surface decomposition of Rh(C₂H₄)* to Rh* + C₂H₄* over Rh(111)
functional: rev-vdW-DF2
Rh-C distance in the transition state (breaking bond): 2.78 Å
magnitude of the transition state's imaginary frequency (rigid slab): 30 cm-1
net Bader charge on the adsorbate in the transition state: -0.04 e
zero-point correction to the forward barrier: -0.03 eV